crystal  space group  system  theory  remark  result
Cr2Sc2CSi2  No. 12  +2% uniaxial strain along [001]  SevenNet-l3i5 (machine-learned potential)  doubtful: it relaxed to a cell whose proportions differ from the given one's by over 8%  elastic strain energy 1.892 meV per atom; longitudinal stress in uniaxial tension (+) or compression (−) 2.205 GPa
Hf3Ti3Ni4Zn2  I4mm  I4mm order with 78% unlike pairs  DFT (r2SCAN)  -  E_f -0.29 eV/atom
neptunium trichloride  No. 176  +0.5% uniaxial strain along [0001]  hybrid DFT (HSE06)  -  maximum site-projected spin moment 3.948 μB
CAtN  No. 160  -  rVV10  -  V/N 26.3 A^3/atom